First-principles data

Formula & Case & Functional & Remark & Result \\
\hline
O₂Si≡Si• centre near the SiO$_2$/Si(110) interface & 1.4 Å into the amorphous SiO2 from interface 1, total charge 0, reaction: Si-H + NH3 → Si-NH2 + H2 & r²SCAN+rVV10 & one path at one site in one model; an end point may not be fully relaxed; more than one step, with one saddle converged; not checked against measurements & transition-state energy relative to the isolated neutral passivated site and gas-phase NH$_3$ 1.43 eV \\
gallium dangling bond back-bonded to three nitrogen atoms near the interface of Al$_2$O$_3$ with the (0001) surface of Al$_{0.25}$Ga$_{0.75}$N & 0.9 Å into the Al0.25Ga0.75N from interface 1, the Ga face, (0001), of Al0.25Ga0.75N against Al2O3, total charge 0, reaction: Ga-H + NH3 → Ga-NH2 + H2 & HISS & one path at one site in one model; an end point may not be fully relaxed; not checked against measurements & transition-state energy relative to the isolated neutral passivated site and gas-phase NH$_3$ 2.05 eV; final-state energy E$_{FS}$ measured from the neutral passivated site and gas-phase NH$_3$ at infinite separation 1.35 eV \\